First-principles data

rev-vdW-DF2 predicts that O2 adsorbed on the Rh(211) surface with 1.7 preadsorbed EtCp ligands per nm² (1.78 nm² surface supercell) (remark: it may split as it lands) has a shortest O-Rh distance (adsorbate O, surface Rh) of 1.93 Å and a r(O–O) within the adsorbate of 1.40 Å.